Calculated properties

formula	space group	case	method	remark	result
wolframite-type TaGaO4	-	-	DFT (LDA)	doubtful	directional harmonic mean hole mass ⟨1/mh*⟩⁻¹ 2.055 m₀
monoclinic B6P5Sb	Cm, no. 8	-	DFT (r2SCAN)	-	lattice parameter a 17.12 Å; cell parameter along the b axis 3.290 Å; unit cell dimension c 5.716 Å
Th3NpO4Se4	I4mm	-	hybrid DFT (HSE06)	doubtful	computed electronic band gap 0.00 eV
In5Ga2As7	I-4m2	neutral As vacancy (site 2 of 4), 28-atom cell, from the pure elements	SOGGA	doubtful: it includes the strain energy of another functional's geometry	formation enthalpy 2.40 eV
Sr2MgS2I2	I4/mmm	-	hybrid DFT (HSE06)	-	computed electronic band gap 3.17 eV
monoclinic In2Cd3GeO8	Cm, no. 8	neutral point defect Cd_In (6-fold site), simulation box of 28 atoms	DFT (PBEsol)	-	average outward displacement of the defect's nearest neighbors 0.116 Å; maximum atomic displacement in the host lattice 0.493 Å
Nb2Ru	P-3m1	(10-10) surface, 11.7 Å film	r2SCAN+SOC	-	DOS within ~0.2 eV of EF 0.811 states/eV per atom
tetragonal ordered Mg0.4Cd0.6Te	I-4m2, no. 119	(100) surface plane, film thickness 4.6 Å	DFT (PBEsol)	-	specific surface energy 0.27 J m-2